DFT results

aqueous cleavage of the Ge-Si bond of Ge(OSiH3)3-SiH3 (a cluster model of SiGe under its native oxide) by water, microsolvated by 3 additional waters, in pure water, associative channel, not the lowest located by LC-ωPBE-D3(BJ)/SMD//B3LYP-D4 (remark: this method missed its lab check; ωB97M-V's barriers for Ge and SiGe are far above those from measured etch rates) => activation free energy at 25 °C (largest rise from the reactants or any earlier minimum) 195.1 kJ/mol
N_S point defect in 1L Janus WSSe (2H), free-standing by HSE06 (remark: such sites, shapes and spins missed their lab check) => total spin magnetization for charge state -1 0.0 μ_B, N–W bond length to the nearest neighbor (q = -1) 2.01 angstrom, Bader charge of N for the defect in charge state -1 -1.32 e
Ru (0001), bare, reaction Hf(MeCp)2Me(OMe) → C14H19HfO* + H* (by C-H scission; Hf(MeCp)2Me(OMe) = methoxo(methyl)bis(methylcyclopentadienyl)hafnium) at a full inhibitor layer of butanal (bound by butanal → C4H7O* + ½ H2; 3.8 per nm²), in-plane cell area 1.57 nm², pressure of the gas 10 Pa by transition-state theory on r2SCAN+rVV10 (remark: not checked against measurements; a product has no bond to the surface, and might desorb; the inhibitors move aside, over an unknown barrier; with estimated vibrations) => log10 of the reverse rate constant in s⁻¹ at 250 °C 10.2
free-standing ZrO₂ slab (parent phase: polar orthorhombic Pca21, orientation: (011), cation layers: 8), polar axis c, with 1 × (O²⁻ added on the positive face and O²⁻ taken off on the negative face) per 38 Å² cell by HSE06 on r2SCAN+rVV10 geometries (remark: not checked against measurements; it may have no barrier to the lower form; only metastable) => vacuum level of the positively polarized surface relative to the negatively polarized surface 1.59 eV
gas-phase conversion of MoOF₄ to MoO(HCOO)F₃ via protonolysis by HCOOH with release of HF by ωB97X-D3(BJ) => newly formed Mo–O bond distance in product 1 2.01 angstrom, Mayer bond order (MBO) of the newly formed Mo–O bond in the first product 1.06, Hirshfeld atomic charge of molybdenum in product 1 1.08 e, H-F distance (new bond, second product) 0.93 angstrom, second-product Mayer bond order for the newly created H–F bond 0.97
surface reaction CH₃CHC(O)CHCCC(ads) + O(ads) → CH₂CHC(O)CHCCC(ads) + OH(ads) on Ir(211) by harmonic transition-state theory on RPBE//rev-vdW-DF2 => log10 of the forward rate constant in site⁻¹ s⁻¹ at 200 °C and unit coverages -8.0, log10 of the forward rate constant in site⁻¹ s⁻¹ at 300 °C and unit coverages -4.4, log10 of the forward rate constant in site⁻¹ s⁻¹ at 400 °C and unit coverages -1.8, log10 k_b (s⁻¹ per site, unit coverages) at 300 °C -4.2
gaseous CF3CH2CH3, name: 1,1,1-trifluoropropane by binary-encounter-Bethe (BEB) theory on Hartree-Fock orbitals with an ωB97M-V threshold (remark: not checked against measurements) => total electron-impact ionization cross section at 200 eV 8.10 Å², total electron-impact ionization cross section at 500 eV 5.17 Å², total electron-impact ionization cross section at 1000 eV 3.25 Å²
gas-phase reaction AlH2(acac) → AlH(acac) + H, acac: acetylacetonate by CCSD(T)//PBE0-D3(BJ) (remark: not checked against measurements) => ΔH_298K of reaction 338.7 kJ/mol
O vacancy with one H inside, in amorphous InGaO (cation ratio In:Ga = 2:1), 3 sites averaged, 4 In around the site by HSE06 (remark: a learned potential made the glass; not checked against measurements) => reaction energy per H for filling the vacancy from H₂ gas (negative = favorable), charge state 0 when empty and +1 when filled, Fermi level at the CBM -0.50 eV
an O vacancy near the interface of amorphous HfO2 on amorphous In3GaZn2O8, 3.4 Å into the amorphous HfO2 from interface 1, at a site bonded to 3 Hf by HSE06 (remark: one site in one model; one charge is only metastable; the defect moves or rebonds away from this site; not converged with the cell's size; a lower structure may be missing; this method missed its lab check; includes rebonding) => unrelaxed trap level (+1 → +2, initial-state geometry) above the valence band top of amorphous In₃GaZn₂O₈ 1.53 eV, configuration-coordinate difference ΔQ between the +2 and +1 charge states 21.8 amu^½ Å
low-density non-crystalline InGaZnO₄ (mass density 5.24 g/cm³), O atom (bonded to 3 In and 1 Zn; 2.85 Å from the defect) at an O vacancy (charge 0; the missing O was bonded to 2 In and 2 Zn; nearest metals In at 1.5 Å, Zn at 2.3 Å, In at 2.3 Å, Zn at 3.3 Å and Ga at 3.4 Å) by r²SCAN (remark: such values missed their lab check; a learned potential made the glass) => C_Q(¹⁷O) 2.70 MHz, asymmetry η_Q of the quadrupole coupling tensor 0.27
α-Al₂O₃, Si substituting for Al, charge 0, spin 1/2, about C3 symmetry, nucleus: O with 4 Al at 1.86 to 1.98 Å, 4.15 Å from the atom with the most spin, mean of 3 alike by PBEsol on HSE06 geometries (remark: this charge is never the stable one) => ¹⁷O Fermi contact term -11.1 MHz, anisotropic ¹⁷O hyperfine coupling constant b (A∥ = a + 2b) -0.48 MHz, e²qQ/h for ¹⁷O 2.20 MHz, spin-up minus spin-down electron count in the atom's Voronoi cell 0.004 electrons
Y₃WB₇ in Cmcm, no. 63, r2SCAN-relaxed structure, a < c < b by r²SCAN => (ρ₀λ)_a, constant mean free path 51.8 ×10⁻¹⁶ Ω m², resistivity–mean free path product for transport along b, constant-λ approximation 82.7 ×10⁻¹⁶ Ω m², (ρ₀λ)_c, constant mean free path 82.0 ×10⁻¹⁶ Ω m², ρ_0λ from the directionally averaged conductivity in the constant-mean-free-path approximation 68.8 ×10⁻¹⁶ Ω m²
formation of the Cl⁺ fragment ion from gaseous CFClI⁺ by neutral loss of CFI by ωB97M-V//ωB97X-D3(BJ) (remark: not checked against measurements) => energy of dissociation at 0 K 7.86 eV
C in Fd3̄m, no. 227, substitutional Fe, uncharged defects, concentration 1×10^20 cm^-3 by HSE06 (partly with r2SCAN force constants) + T-matrix and Boltzmann transport (remark: the same calculation in r2SCAN missed its lab check; from a small supercell, whose images affect the defect strongly) => mean phonon-defect scattering rate τ⁻¹ at a frequency of 4 THz 0.99 ns⁻¹, mean phonon-defect scattering rate τ⁻¹ at a frequency of 6 THz 11 ns⁻¹, mean phonon-defect scattering rate τ⁻¹ at a frequency of 8 THz 320 ns⁻¹, mean phonon-defect scattering rate τ⁻¹ at a frequency of 12 THz 84 ns⁻¹, mean phonon-defect scattering rate τ⁻¹ at a frequency of 16 THz 100 ns⁻¹, mean phonon-defect scattering rate τ⁻¹ at a frequency of 24 THz 110 ns⁻¹
4H-SiC, complex of a vacant C site and P substituting for Si, 4H polytype, charge +2, spin 1/2, on the quasi-cubic site of C and the quasi-cubic site of Si, about C3v symmetry, nucleus: Si with 3 C at 1.85 to 1.86 Å, 3.25 Å from the atom with the most spin, mean of 3 alike by PBEsol on HSE06 geometries => spin-up minus spin-down electron count in the atom's Voronoi cell 0.074 electrons
cerium-doped Pca2_1 ZrO₂ (6.25% of cation sites) with the dopants filling neighbouring cation planes perpendicular to the polar c axis successively, σ = 0, Zr₃₀Ce₂O₆₄ supercell by HSE06 (remark: not checked against measurements) => computed bandgap (counting any defect levels) 4.11 eV
amorphous InGaO_x (In/Ga = 3/1), In atom (bonded to 6 O; to 5 O without the defect; 3.88 Å from the defect) at interstitial H (charge +1; as a hydroxyl; nearest metals In at 2.6 Å, In at 2.7 Å, In at 2.8 Å, In at 2.9 Å and In at 3.0 Å) by HSE06 on r2SCAN geometries (remark: such values missed their lab check, which had only other elements; a learned potential made the glass; includes a lasting rearrangement of the glass) => ¹¹⁵In nuclear quadrupole coupling constant (C_Q) 301 MHz
Ta + W system (two neutral atoms in free space), ΔE = E_pair − ΣE_atom, lowest electronic state identified by scalar-relativistic LDA (remark: not checked against measurements; lacks spin-orbit coupling, which matters here) => pair interaction energy at an interatomic distance of 1.8 Å -4.077 eV, pair interaction energy at an interatomic distance of 2 Å -6.267 eV
tricarbonyl(2,3-dimethylbutadiene)ruthenium adsorbed on α-cristobalite SiO2(101) with 2.4 OSiMe3 and 2.4 OH per nm², molecularly adsorbed at 0.61 per nm² by ωB97M-V//r2SCAN+rVV10 (remark: not checked against measurements; distant slab atoms move, so it may depend on the cell's size; one of several forms of this termination) => ΔE_ads (negative means binding) -0.68 eV
bare (111)-oriented silver surface, ordered monolayer of the thiol C12H10S (R-SH → RS* + ½ H2, R = biphenyl-4-yl), packing density 4.63 molecules/nm², 2 per supercell by optB88-vdW on rev-vdW-DF2 geometries (remark: not checked against measurements; noisy by about 0.05 eV) => substrate workfunction (WF) before SAM deposition 4.78 eV
CH₂CHCHCH₂ on the Si-terminated (111) surface of C54-phase TiSi₂ by rev-vdW-DF2 (remark: this method missed its lab check) => binding energy to the surface (negative if bound) -1.22 eV, reaction energy of formation from gaseous CH₄ and gaseous H₂ 3.55 eV
SO₂ on Si(100)(2×1) with a single OH and a single H on each dimer, the OH groups aligned on one side of the row, molecularly adsorbed at 0.85 per nm² by r2SCAN+rVV10 (remark: at best metastable, as a reacted form is lower in r2SCAN+rVV10) => total Bader charge summed over the adsorbate atoms, net of nuclear charge -0.11 e, vacuum energy level shift on adsorption 0.06 eV
NH₂NH on the (111) surface of rhodium precovered with 3.0 CH₂CHCH₂ species per nm², supercell area of 1.01 nm² by optB88-vdW//rev-vdW-DF2 (remark: the same calculation in rev-vdW-DF2 missed its lab check on clean surfaces) => reaction energy of formation from gaseous NH₃ and gaseous H₂ 0.94 eV, coverage-induced change in adsorption energy from the clean surface (positive if weaker) 0.47 eV
SnO2 (P42/mnm) with Ta on 6.25% of the Sn sites (1.7×10²¹ cm⁻³), periodic array of neutral dopants, at the undoped r2SCAN lattice, no spin-orbit coupling by LAK on r2SCAN geometries (remark: not checked against measurements; dopant states pin the Fermi level, so the carrier count is an estimate) => electron–dopant scattering potential (rms matrix element × cell volume) for states 0.82 Å⁻¹ apart and 1.90 eV from the band edge 37 eV Å³
monoclinic HfO₂ in P2₁/c, no. 14, Sn substituting for Hf, global-minimum configuration found for each charge state by HSEsol (remark: not checked against measurements) => (0/2-) thermodynamic transition level above the valence band edge 4.67 eV, pressure coefficient of the (0/-2) transition level relative to the valence band maximum 54 meV/GPa, pressure coefficient of the (0/-2) transition level relative to the conduction band, as depth below the CBM -43 meV/GPa
gaseous SiH3(NEt2), name: (diethylamino)silane by ωB97M-V without VV10//ωB97X-D3(BJ) (remark: not checked against measurements) => mean static electronic polarizability ⟨α⟩ 13.0 Å3
N-transfer step from adsorbed CH₃C(CH₂)(CH₃)N to the W(110) surface, CH₃C(CH₂)(CH₃)N* → CH₃C(CH₂)CH₃* + N* by r2SCAN+rVV10//rev-vdW-DF2 (remark: the same calculation in rev-vdW-DF2 missed its lab check) => forward activation barrier from the adsorbed reactant 0.73 eV
an isolated pair of neutral Ba and Lu atoms, lowest electronic state found, head-on collision, by centre-of-mass energy by scalar-relativistic r2SCAN (remark: not checked against measurements) => distance of closest approach at 1 eV 2.351 angstrom, distance of closest approach at 3 eV 2.163 angstrom, distance of closest approach at 10 eV 1.871 angstrom, distance of closest approach at 30 eV 1.583 angstrom, distance of closest approach at 100 eV 1.267 angstrom, distance of closest approach at 300 eV 0.999 angstrom
P42/nmc tetragonal ZrO₂ containing 6.25% titanium on the metal sites, Zr₃₀Ti₂O₆₄ SQS supercell, one configuration, matched to the polar phase's (001) plane at 0% biaxial strain, own lowest-energy orientation by r2SCAN+rVV10 => density (ρ) 5.947 g cm⁻³, effective phonon frequency of the polar modes 209 cm⁻¹
acetic acid adsorbed on bare bixbyite In2O3(111), molecularly adsorbed at 0.56 per nm² by rev-vdW-DF2//r2SCAN+rVV10 (remark: at best metastable, as a reacted form is lower in r2SCAN+rVV10) => ΔE_ads (negative means binding) -0.78 eV
gas-phase reaction Li(dmap) → Li + dmap, dmap: 1-dimethylamino-2-propoxo by a collision-limit estimate on r2SCAN-D4//PBE0-D3(BJ) (remark: not checked against measurements) => log10 of the upper-bound first-order rate constant (s⁻¹) in the high-pressure limit at 200 °C -23.8, log10 of the upper-bound first-order rate constant (s⁻¹) in the high-pressure limit at 300 °C -16.6, log10 of the upper-bound first-order rate constant (s⁻¹) in the high-pressure limit at 400 °C -11.6